Relaxed structures from a DFT study of SiH2CH3 adsorbed on Si-terminated CoSi2(111) precovered with 0.7 iPr-dad per nm²

They can include metastable forms and reference structures, such as a clean host or a free molecule. Learned potentials proposed many of the starting structures, and made any amorphous part.

A slab (C9Co48H21N2Si97), relaxed in rev-vdW-DF2 with the first 72 atoms held:
177
Lattice="13.1029 0 0 -6.5515 11.3475 0 0 0 27.5" pbc="T T F"
Si 4.368 0 6
Si 10.919 0 6
Si 1.092 1.891 6
Si 7.643 1.891 6
Si -2.184 3.783 6
Si 4.368 3.783 6
Si 1.092 5.674 6
Si 7.643 5.674 6
Si -2.184 7.565 6
Si 4.368 7.565 6
Si -5.46 9.456 6
Si 1.092 9.456 6
Co 2.184 0 6.772
Co 8.735 0 6.772
Co -1.092 1.891 6.772
Co 5.46 1.891 6.772
Co 2.184 3.783 6.772
Co 8.735 3.783 6.772
Co -1.092 5.674 6.772
Co 5.459 5.674 6.772
Co -4.368 7.565 6.772
Co 2.184 7.565 6.772
Co -1.092 9.456 6.772
Co 5.459 9.456 6.772
Si 0 0 7.544
Si 6.551 0 7.544
Si 3.276 1.891 7.544
Si 9.827 1.891 7.544
Si 0 3.783 7.544
Si 6.551 3.783 7.544
Si -3.276 5.674 7.544
Si 3.276 5.674 7.544
Si 0 7.565 7.544
Si 6.551 7.565 7.544
Si -3.276 9.456 7.544
Si 3.276 9.456 7.544
Si 2.184 0 9.088
Si 8.735 0 9.088
Si -1.092 1.891 9.088
Si 5.46 1.891 9.088
Si 2.184 3.783 9.088
Si 8.735 3.783 9.088
Si -1.092 5.674 9.088
Si 5.459 5.674 9.088
Si -4.368 7.565 9.088
Si 2.184 7.565 9.088
Si -1.092 9.456 9.088
Si 5.459 9.456 9.088
Co 0 0 9.861
Co 6.551 0 9.861
Co 3.276 1.891 9.861
Co 9.827 1.891 9.861
Co 0 3.783 9.861
Co 6.551 3.783 9.861
Co -3.276 5.674 9.861
Co 3.276 5.674 9.861
Co 0 7.565 9.861
Co 6.551 7.565 9.861
Co -3.276 9.456 9.861
Co 3.276 9.456 9.861
Si 4.368 0 10.633
Si 10.919 0 10.633
Si 1.092 1.891 10.633
Si 7.643 1.891 10.633
Si -2.184 3.783 10.633
Si 4.368 3.783 10.633
Si 1.092 5.674 10.633
Si 7.643 5.674 10.633
Si -2.184 7.565 10.633
Si 4.368 7.565 10.633
Si -5.46 9.456 10.633
Si 1.092 9.456 10.633
Si 6.532 0.007 12.186
Si 3.274 1.887 12.178
Si 9.806 1.893 12.186
Si 0.011 3.771 12.184
Si 6.553 3.768 12.185
Si -3.272 5.676 12.176
Si 3.289 5.66 12.185
Si 0.01 7.576 12.179
Si 6.566 7.583 12.182
Si -3.272 9.479 12.183
Si 3.277 9.453 12.178
Si 6.539 11.345 12.184
Co 10.897 0 12.934
Co -2.179 3.785 12.923
Co 1.096 5.676 12.922
Co 7.645 5.673 12.913
Co -2.181 7.572 12.92
Co 4.378 7.562 12.925
Co 1.1 9.47 12.935
Co 4.354 0.025 12.995
Co 1.097 1.866 12.951
Co 7.624 1.879 12.974
Co 4.379 3.758 12.956
Co -5.448 9.483 12.964
Si 11.998 1.886 13.695
Si 2.185 3.777 13.693
Si 8.736 3.784 13.701
Si -1.083 5.675 13.699
Si 5.469 5.668 13.699
Si -4.363 7.571 13.688
Si 2.189 7.563 13.701
Si -1.092 9.461 13.686
Si 5.457 9.461 13.707
Si 2.181 0.006 13.809
Si 8.726 0 13.757
Si 5.461 1.893 13.807
Si 10.892 -0.001 15.235
Si -2.169 3.807 15.222
Si 1.086 5.68 15.23
Si 7.661 5.681 15.214
Si -2.16 7.524 15.213
Si 4.379 7.551 15.223
Si 1.112 9.447 15.236
Si 4.337 0.019 15.299
Si 1.064 1.883 15.255
Si 7.637 1.887 15.286
Si 4.359 3.779 15.263
Si -5.444 9.46 15.275
Co 11.989 1.899 15.995
Co 2.168 3.789 15.983
Co 8.756 3.781 16
Co -1.08 5.672 16.015
Co 5.462 5.665 16
Co -4.359 7.556 15.982
Co 2.185 7.568 16.01
Co -1.096 9.454 15.968
Co 5.458 9.455 16.006
Co 2.184 0.027 16.226
Co 5.474 1.907 16.204
Co 2.2 11.339 16.169
Si 13.023 0.022 16.63
Si 6.623 3.852 16.644
Si 0.007 11.287 16.613
Si 9.846 1.935 16.674
Si 3.179 1.964 16.726
Si -0.002 3.784 16.698
Si -3.272 5.677 16.695
Si 3.268 5.688 16.657
Si 6.552 7.548 16.668
Si -0.001 7.572 16.685
Si -3.241 9.361 16.671
Si 3.301 9.405 16.672
N 4.308 1.906 18.135
N -3.733 10.44 18.071
H 4.321 3.982 18.338
H 7.501 9.551 18.338
Si 2.123 11.293 18.556
C 4.584 0.716 18.839
C -2.587 10.873 18.813
C 4.359 3.123 19.027
C -4.812 9.935 19.004
H 7.926 1.153 19.073
H 1.313 10.12 19.06
H 0.851 0.571 19.206
H 6.54 3.029 19.239
H 10.959 0.732 19.305
H 2.2 3.141 19.321
H -3.851 7.993 19.277
H -2.131 10.098 19.436
H 4.27 10.309 19.442
H 5.463 0.777 19.488
C 3.729 11.257 19.576
C 5.643 3.23 19.844
C -5.373 11.079 19.84
C 3.121 3.164 19.921
C -4.342 8.772 19.88
H 5.724 4.257 20.231
H 7.882 8.316 20.359
H 6.861 10.728 20.416
H 1.935 0.107 20.546
H 3.12 4.094 20.509
H 10.01 0.014 20.638
H 3.113 2.314 20.621
H 5.648 2.547 20.707
H -3.661 9.098 20.68

A slab (C9Co48H21N2Si97), relaxed in rev-vdW-DF2 with the first 72 atoms held:
177
Lattice="13.1029 0 0 -6.5515 11.3475 0 0 0 27.5" pbc="T T F"
Si 4.368 0 6
Si 10.919 0 6
Si 1.092 1.891 6
Si 7.643 1.891 6
Si -2.184 3.783 6
Si 4.368 3.783 6
Si 1.092 5.674 6
Si 7.643 5.674 6
Si -2.184 7.565 6
Si 4.368 7.565 6
Si -5.46 9.456 6
Si 1.092 9.456 6
Co 2.184 0 6.772
Co 8.735 0 6.772
Co -1.092 1.891 6.772
Co 5.46 1.891 6.772
Co 2.184 3.783 6.772
Co 8.735 3.783 6.772
Co -1.092 5.674 6.772
Co 5.459 5.674 6.772
Co -4.368 7.565 6.772
Co 2.184 7.565 6.772
Co -1.092 9.456 6.772
Co 5.459 9.456 6.772
Si 0 0 7.544
Si 6.551 0 7.544
Si 3.276 1.891 7.544
Si 9.827 1.891 7.544
Si 0 3.783 7.544
Si 6.551 3.783 7.544
Si -3.276 5.674 7.544
Si 3.276 5.674 7.544
Si 0 7.565 7.544
Si 6.551 7.565 7.544
Si -3.276 9.456 7.544
Si 3.276 9.456 7.544
Si 2.184 0 9.088
Si 8.735 0 9.088
Si -1.092 1.891 9.088
Si 5.46 1.891 9.088
Si 2.184 3.783 9.088
Si 8.735 3.783 9.088
Si -1.092 5.674 9.088
Si 5.459 5.674 9.088
Si -4.368 7.565 9.088
Si 2.184 7.565 9.088
Si -1.092 9.456 9.088
Si 5.459 9.456 9.088
Co 0 0 9.861
Co 6.551 0 9.861
Co 3.276 1.891 9.861
Co 9.827 1.891 9.861
Co 0 3.783 9.861
Co 6.551 3.783 9.861
Co -3.276 5.674 9.861
Co 3.276 5.674 9.861
Co 0 7.565 9.861
Co 6.551 7.565 9.861
Co -3.276 9.456 9.861
Co 3.276 9.456 9.861
Si 4.368 0 10.633
Si 10.919 0 10.633
Si 1.092 1.891 10.633
Si 7.643 1.891 10.633
Si -2.184 3.783 10.633
Si 4.368 3.783 10.633
Si 1.092 5.674 10.633
Si 7.643 5.674 10.633
Si -2.184 7.565 10.633
Si 4.368 7.565 10.633
Si -5.46 9.456 10.633
Si 1.092 9.456 10.633
Si 6.554 -0.001 12.177
Si 3.286 1.914 12.182
Si 9.835 1.891 12.176
Si 0.003 3.784 12.177
Si 6.566 3.794 12.188
Si 3.276 5.669 12.181
Si 9.81 5.683 12.186
Si -0.016 7.578 12.188
Si 6.554 7.558 12.179
Si 3.287 9.441 12.185
Si -3.285 9.454 12.181
Si 6.553 11.337 12.188
Co 4.364 0.003 12.909
Co 1.097 1.894 12.928
Co 7.655 1.881 12.933
Co -2.18 3.788 12.917
Co 1.086 5.678 12.922
Co 4.379 7.536 12.947
Co 1.103 9.468 12.94
Co 4.361 11.345 12.937
Co 4.385 3.808 12.963
Co 7.636 5.695 12.999
Co -2.21 7.57 12.957
Co 7.648 9.434 12.958
Si 2.183 0.001 13.697
Si -1.09 1.89 13.701
Si 5.466 1.896 13.685
Si 2.186 3.789 13.709
Si 8.738 3.781 13.69
Si -1.1 5.679 13.702
Si 2.178 7.563 13.695
Si 5.457 9.448 13.703
Si -1.093 9.462 13.699
Si 5.468 5.675 13.81
Si -4.368 7.567 13.809
Si 2.194 11.343 13.752
Si 4.366 0.01 15.198
Si 10.905 0.01 15.245
Si 7.673 1.84 15.231
Si 1.093 1.902 15.234
Si -2.164 3.787 15.21
Si 1.078 5.676 15.222
Si 4.351 7.538 15.242
Si 1.107 9.486 15.247
Si 4.382 3.792 15.276
Si 7.633 5.695 15.313
Si -2.204 7.571 15.272
Si 7.635 9.45 15.266
Co -1.095 1.9 16.009
Co 5.465 1.88 15.975
Co 2.184 3.785 16.01
Co 8.725 3.776 15.97
Co -1.084 5.679 16.01
Co 2.165 7.583 15.993
Co -1.07 9.461 15.997
Co 5.442 9.464 15.997
Co -4.372 11.345 15.997
Co 8.755 0.002 16.172
Co 5.465 5.703 16.225
Co -4.359 7.585 16.209
Si -0.004 0.02 16.643
Si 3.19 5.704 16.644
Si -3.205 9.532 16.642
Si 6.507 0.008 16.669
Si 3.276 1.875 16.666
Si 9.847 1.95 16.667
Si 6.579 3.687 16.674
Si 0 3.788 16.708
Si -3.225 5.608 16.655
Si 0.003 7.566 16.686
Si 6.455 7.64 16.742
Si 3.294 9.418 16.672
N 6.084 4.763 18.074
N 7.612 7.558 18.134
H 4.194 3.916 18.336
H -5.463 9.631 18.363
Si 8.693 0.027 18.554
C 7.233 5.181 18.816
C 7.871 6.362 18.835
C 4.988 4.289 19.004
C 7.699 8.763 19.039
H 7.827 1.159 19.058
H 1.469 10.127 19.081
H 4.58 10.967 19.103
H 4.154 6.301 19.181
H -3.218 8.614 19.178
H 5.885 2.322 19.307
H 7.675 4.4 19.444
H 5.554 8.758 19.415
C 10.311 0.206 19.541
H 8.748 6.411 19.487
H 10.635 1.256 19.581
C 4.447 5.455 19.823
C -4.089 8.848 19.812
C 5.42 3.126 19.896
C 6.497 8.794 19.98
H -3.963 9.877 20.18
H 4.526 2.709 20.384
H 3.559 5.131 20.386
H 5.201 5.812 20.541
H 6.508 9.724 20.568
H 3.585 11.2 20.569
H 6.115 3.439 20.689
H 6.523 7.944 20.679
H -4.075 8.178 20.685

A slab (C9Co48H21N2Si97), relaxed in rev-vdW-DF2 with the first 72 atoms held:
177
Lattice="13.1029 0 0 -6.5515 11.3475 0 0 0 27.5" pbc="T T F"
Si 4.368 0 6
Si 10.919 0 6
Si 1.092 1.891 6
Si 7.643 1.891 6
Si -2.184 3.783 6
Si 4.368 3.783 6
Si 1.092 5.674 6
Si 7.643 5.674 6
Si -2.184 7.565 6
Si 4.368 7.565 6
Si -5.46 9.456 6
Si 1.092 9.456 6
Co 2.184 0 6.772
Co 8.735 0 6.772
Co -1.092 1.891 6.772
Co 5.46 1.891 6.772
Co 2.184 3.783 6.772
Co 8.735 3.783 6.772
Co -1.092 5.674 6.772
Co 5.459 5.674 6.772
Co -4.368 7.565 6.772
Co 2.184 7.565 6.772
Co -1.092 9.456 6.772
Co 5.459 9.456 6.772
Si 0 0 7.544
Si 6.551 0 7.544
Si 3.276 1.891 7.544
Si 9.827 1.891 7.544
Si 0 3.783 7.544
Si 6.551 3.783 7.544
Si -3.276 5.674 7.544
Si 3.276 5.674 7.544
Si 0 7.565 7.544
Si 6.551 7.565 7.544
Si -3.276 9.456 7.544
Si 3.276 9.456 7.544
Si 2.184 0 9.088
Si 8.735 0 9.088
Si -1.092 1.891 9.088
Si 5.46 1.891 9.088
Si 2.184 3.783 9.088
Si 8.735 3.783 9.088
Si -1.092 5.674 9.088
Si 5.459 5.674 9.088
Si -4.368 7.565 9.088
Si 2.184 7.565 9.088
Si -1.092 9.456 9.088
Si 5.459 9.456 9.088
Co 0 0 9.861
Co 6.551 0 9.861
Co 3.276 1.891 9.861
Co 9.827 1.891 9.861
Co 0 3.783 9.861
Co 6.551 3.783 9.861
Co -3.276 5.674 9.861
Co 3.276 5.674 9.861
Co 0 7.565 9.861
Co 6.551 7.565 9.861
Co -3.276 9.456 9.861
Co 3.276 9.456 9.861
Si 4.368 0 10.633
Si 10.919 0 10.633
Si 1.092 1.891 10.633
Si 7.643 1.891 10.633
Si -2.184 3.783 10.633
Si 4.368 3.783 10.633
Si 1.092 5.674 10.633
Si 7.643 5.674 10.633
Si -2.184 7.565 10.633
Si 4.368 7.565 10.633
Si -5.46 9.456 10.633
Si 1.092 9.456 10.633
Si 6.558 0.003 12.175
Si 3.274 1.894 12.176
Si 9.841 1.906 12.185
Si -0.002 3.791 12.181
Si 6.567 3.789 12.185
Si -3.271 5.682 12.178
Si 3.255 5.671 12.184
Si -0.013 7.573 12.19
Si 6.552 7.564 12.181
Si -3.272 9.436 12.183
Si 3.279 9.459 12.178
Si 6.553 11.327 12.187
Co 4.37 0 12.912
Co 10.915 0.001 12.943
Co 1.088 1.891 12.912
Co 7.656 1.884 12.939
Co 4.373 3.783 12.925
Co 4.361 7.561 12.919
Co 1.101 9.471 12.935
Co -2.172 3.81 12.954
Co 1.065 5.681 12.959
Co 7.657 5.697 12.953
Co -2.191 7.548 13.001
Co 7.654 9.429 12.963
Si -1.089 1.894 13.697
Si 5.468 1.896 13.7
Si 2.182 3.782 13.698
Si 8.74 3.789 13.7
Si 5.455 5.674 13.696
Si 2.175 7.571 13.706
Si 5.458 9.448 13.706
Si -1.09 9.463 13.688
Si -4.367 11.342 13.679
Si 8.742 0.004 13.754
Si -1.09 5.68 13.807
Si -4.363 7.56 13.813
Si 4.372 0.04 15.197
Si 1.108 1.885 15.211
Si 7.643 1.868 15.245
Si 4.37 3.766 15.231
Si 4.36 7.545 15.211
Si 1.111 9.482 15.239
Si 4.36 11.338 15.25
Si -2.181 3.801 15.252
Si 1.073 5.668 15.274
Si 7.615 5.686 15.256
Si -2.198 7.546 15.312
Si -5.446 9.441 15.275
Co 2.187 0.005 15.974
Co 5.471 1.887 16.011
Co 12.006 1.892 15.996
Co 2.201 3.781 15.999
Co 8.722 3.768 15.992
Co 5.441 5.653 16
Co 2.188 7.565 16.013
Co 5.456 9.45 16.005
Co -1.098 9.464 15.969
Co -1.085 5.655 16.212
Co 8.738 7.534 16.229
Co 2.193 11.337 16.171
Si 0.005 0.013 16.644
Si 9.835 1.913 16.621
Si 0.069 3.71 16.644
Si 0.047 7.629 16.645
Si 3.276 1.885 16.689
Si 6.548 3.777 16.688
Si 9.73 5.599 16.733
Si 3.279 5.673 16.7
Si 6.462 7.536 16.652
Si 3.301 9.408 16.677
Si -3.242 9.552 16.67
Si -0.047 11.339 16.668
N -2.226 5.666 18.133
N -3.737 8.475 18.073
H 10.923 3.592 18.344
H 7.498 9.366 18.336
Si 8.678 0.027 18.559
C -1.962 6.86 18.835
C -2.59 8.046 18.814
H 7.931 1.247 19.048
C -2.15 4.454 19.03
C -4.814 8.987 19.004
H 1.339 10.2 19.095
H 0.03 4.612 19.221
H 7.403 7.004 19.223
H 10.963 0.851 19.284
H 8.798 4.391 19.342
H -3.851 10.931 19.263
H -2.14 8.822 19.442
H 4.312 10.429 19.409
H -1.085 6.806 19.487
C 10.301 0.015 19.558
C -0.854 4.376 19.834
C 7.728 7.85 19.848
C 9.725 4.394 19.936
C -4.343 10.157 19.871
H -0.734 3.347 20.205
H -5.223 10.617 20.346
H 6.857 8.207 20.418
H 9.747 3.468 20.53
H 10.045 0.103 20.625
H 9.703 5.249 20.629
H 8.481 7.482 20.562
H -0.864 5.045 20.708
H -3.663 9.837 20.674

A slab (C9Co48H21N2Si97), relaxed in rev-vdW-DF2 with the first 72 atoms held:
177
Lattice="13.1029 0 0 -6.5515 11.3475 0 0 0 27.5" pbc="T T F"
Si 4.368 0 6
Si 10.919 0 6
Si 1.092 1.891 6
Si 7.643 1.891 6
Si -2.184 3.783 6
Si 4.368 3.783 6
Si 1.092 5.674 6
Si 7.643 5.674 6
Si -2.184 7.565 6
Si 4.368 7.565 6
Si -5.46 9.456 6
Si 1.092 9.456 6
Co 2.184 0 6.772
Co 8.735 0 6.772
Co -1.092 1.891 6.772
Co 5.46 1.891 6.772
Co 2.184 3.783 6.772
Co 8.735 3.783 6.772
Co -1.092 5.674 6.772
Co 5.459 5.674 6.772
Co -4.368 7.565 6.772
Co 2.184 7.565 6.772
Co -1.092 9.456 6.772
Co 5.459 9.456 6.772
Si 0 0 7.544
Si 6.551 0 7.544
Si 3.276 1.891 7.544
Si 9.827 1.891 7.544
Si 0 3.783 7.544
Si 6.551 3.783 7.544
Si -3.276 5.674 7.544
Si 3.276 5.674 7.544
Si 0 7.565 7.544
Si 6.551 7.565 7.544
Si -3.276 9.456 7.544
Si 3.276 9.456 7.544
Si 2.184 0 9.088
Si 8.735 0 9.088
Si -1.092 1.891 9.088
Si 5.46 1.891 9.088
Si 2.184 3.783 9.088
Si 8.735 3.783 9.088
Si -1.092 5.674 9.088
Si 5.459 5.674 9.088
Si -4.368 7.565 9.088
Si 2.184 7.565 9.088
Si -1.092 9.456 9.088
Si 5.459 9.456 9.088
Co 0 0 9.861
Co 6.551 0 9.861
Co 3.276 1.891 9.861
Co 9.827 1.891 9.861
Co 0 3.783 9.861
Co 6.551 3.783 9.861
Co -3.276 5.674 9.861
Co 3.276 5.674 9.861
Co 0 7.565 9.861
Co 6.551 7.565 9.861
Co -3.276 9.456 9.861
Co 3.276 9.456 9.861
Si 4.368 0 10.633
Si 10.919 0 10.633
Si 1.092 1.891 10.633
Si 7.643 1.891 10.633
Si -2.184 3.783 10.633
Si 4.368 3.783 10.633
Si 1.092 5.674 10.633
Si 7.643 5.674 10.633
Si -2.184 7.565 10.633
Si 4.368 7.565 10.633
Si -5.46 9.456 10.633
Si 1.092 9.456 10.633
Si 0.002 0.004 12.18
Si 3.281 1.885 12.179
Si 9.807 1.897 12.184
Si 0.017 3.778 12.187
Si 6.548 3.777 12.181
Si 3.288 5.662 12.186
Si 9.825 5.674 12.176
Si 0.004 7.563 12.177
Si 6.552 7.588 12.185
Si -3.272 9.478 12.183
Si 3.277 9.455 12.178
Si -0.014 11.343 12.189
Co 10.914 0.004 12.916
Co -2.179 3.786 12.925
Co 1.104 5.683 12.939
Co 7.638 5.676 12.913
Co -2.186 7.568 12.915
Co 4.362 7.568 12.945
Co 1.099 9.445 12.933
Co 4.359 0.02 13.002
Co 1.107 1.871 12.953
Co 7.616 1.889 12.956
Co 4.38 3.759 12.955
Co -5.449 9.486 12.963
Si 12.008 1.892 13.691
Si 2.189 3.779 13.703
Si 8.732 3.785 13.699
Si -1.084 5.672 13.698
Si 5.462 5.675 13.702
Si -4.37 7.574 13.684
Si -1.091 9.452 13.688
Si 5.458 9.464 13.708
Si 2.175 11.344 13.7
Si 2.187 0.007 13.815
Si 5.462 1.888 13.806
Si 2.187 7.562 13.754
Si 10.913 0.02 15.207
Si -2.182 3.796 15.231
Si 1.09 5.69 15.247
Si 7.657 5.681 15.212
Si -2.181 7.522 15.199
Si 1.112 9.433 15.235
Si 4.354 0.02 15.313
Si 1.069 1.878 15.256
Si 7.628 1.898 15.27
Si 4.37 3.765 15.255
Si 4.353 7.574 15.252
Si -5.447 9.471 15.276
Co 11.994 1.907 15.991
Co 2.176 3.794 15.999
Co 8.753 3.783 16
Co -1.083 5.673 16.011
Co 5.453 5.675 16
Co 8.735 7.558 15.979
Co -1.099 9.448 15.97
Co 5.455 9.459 16.008
Co 2.191 11.346 16.002
Co 2.187 0.03 16.231
Co 5.471 1.908 16.212
Co 2.176 7.569 16.17
Si 6.621 3.858 16.643
Si 3.289 5.657 16.635
Si 0.051 11.282 16.638
Si 13.015 0.029 16.652
Si 9.832 1.891 16.697
Si 3.182 1.964 16.742
Si -0.003 3.782 16.68
Si -3.276 5.68 16.694
Si -0.05 7.577 16.66
Si 6.553 7.552 16.656
Si -3.245 9.36 16.667
Si 3.302 9.504 16.676
N 4.348 1.883 18.128
N -3.733 10.431 18.075
H 7.498 9.548 18.343
H 4.377 3.957 18.368
Si 2.192 7.641 18.557
C 4.61 0.685 18.826
C -2.581 10.852 18.811
C 4.435 3.084 19.039
C -4.81 9.925 19.008
H 1.288 5.343 19.122
H 3.609 7.541 19.076
H 1.698 8.978 19.063
H 0.871 0.568 19.224
H 6.62 2.934 19.18
H -3.859 7.977 19.268
H 2.289 3.092 19.412
H -2.133 10.074 19.437
H 5.492 0.732 19.471
C 1.196 6.354 19.546
H 0.127 6.609 19.569
C 5.749 3.164 19.814
C -4.343 8.755 19.877
C -5.364 11.067 19.852
C 3.232 3.112 19.979
H 5.874 4.191 20.188
H 7.879 8.302 20.356
H 6.864 10.718 20.419
H 1.943 0.082 20.566
H 3.251 4.034 20.578
H 1.572 6.338 20.581
H 3.249 2.252 20.666
H 5.762 2.49 20.684
H -3.658 9.073 20.676
